Q: What does r²SCAN on HSE06 geometries give for As$_{Si}$-H$_{i}$ in low quartz (SiO$_{2}$) (charge -1, spin 1/2, about C1 symmetry, nucleus: O with 1 Si at 1.58 Å and 1 As at 1.92 Å, 1.92 Å from the atom with the most spin) (remark: this charge is never the stable one)?
A: The net spin on the atom (in its Voronoi cell) is 0.091 electrons.